First-principles data

We ran DFT (LDA) on AlB₃N₄ (Pmm2) (under 3 GPa pressure) and found that its theoretical smallest direct gap is 2.543 eV.

We ran DFT-PBE on Ti₃C₂Si (P6₃/mmc) and found that its density of states within about 0.4 eV of the Fermi level is 0.314 states/eV per atom.

We ran DFT-PBEsol on TiTaO₄ (I4₁md) and found that its density of states within about 0.4 eV of the Fermi level is 0.519 states/eV per atom, its spin polarisation near the Fermi level is 35.71 % and its largest spin moment on one atom is 0.508 μB.

When Ge₂ZrNbO₆ (Amm2) is calculated with DFT-r2SCAN, the lattice constant a is 8.198 Å, the lattice constant b is 5.780 Å, the lattice constant c is 5.816 Å, the density is 5.127 g/cm³ and the mean distance to the nearest neighbour is 1.925 Å.

When NaRb3H4 (Pmmm) (Pmm2 order) is calculated with DFT-r2SCAN, the energy relative to the Pmmm order is 0.000 meV/atom.

We ran DFT-PBE on LuHgAlC₂ (P4̄m2) and found that its energy of formation is 0.6 eV per atom.

We ran DFT-r2SCAN on HfSi3O8 (P2) (+0.75% biaxial strain in the (001) plane) and found that its theoretical band gap is 5.4 eV.

When TaIrCo₂ (P4/mmm) is calculated with DFT-PBEsol, the density of states within about 0.2 eV of the Fermi level is 0.815 states/eV per atom, the mean Fermi velocity is 3.108 10⁵ m/s, the shear modulus (Hill average) is 165.2 GPa, the Young's modulus (Hill average) is 418.5 GPa, the elastic constant C11 is 463.6 GPa and the elastic constant C12 is 255.8 GPa.

We ran DFT-r2SCAN on In₄Ga₃P₆As (Cm) and found that its shortest distance from As to its first shell of neighbours is 2.456 Å and its longest distance from As to its first shell of neighbours is 2.633 Å.

When epsilon-tantalum nitride (P6̄2m) ((0001) biaxial strain, ε = -2%) is calculated with DFT-PBEsol, the density of states within about 0.2 eV of the Fermi level is 0.094 states/eV per atom, the energy relative to the unstrained cell is 20.80 meV/atom and the mean in-plane stress, positive in tension is -14.65 GPa.

We ran MACE-MPA-0 (machine-learned potential) on FeCoB₂ (Pmc2₁) (uniaxially strained by +2.4% along [001], zero transverse strain) and found that its energy relative to the unstrained cell is 5.086 meV/atom and its uniaxial stress, positive in tension is 8.481 GPa.

When Sn5C4Ge (R3m) is calculated with DFT (LDA), the volume is 18 Å³ per atom.

We ran rev-vdW-DF2 on In₂Ga₃N₃As₂ (R3m) and found that its energy of formation is -0.1 eV per atom.

We ran rVV10 on Hf₂Cd (I4/mmm) and found that its density of states within about 0.2 eV of the Fermi level is 0.671 states/eV per atom and its mean Fermi velocity is 3.493 10⁵ m/s.

When Ge₅Si (P2/m) is calculated with SevenNet-l3i5 (machine-learned potential), the elastic Debye temperature is 304.0 K.

When Y₂Bi₂Se₃Te₃ (Cm) ((100) biaxial strain, ε∥ = -4.5%, ε⊥ = 0) is calculated with PBE+D3(BJ), the hole mass (harmonic mean over directions) is 0.214 m_e, the energy relative to the unstrained cell is 40.49 meV/atom and the mean in-plane stress, positive in tension is -5.193 GPa.